DFT results

HSE predicts that NiSeS in Pc has a calculated lowest direct bandgap of 1.37 eV.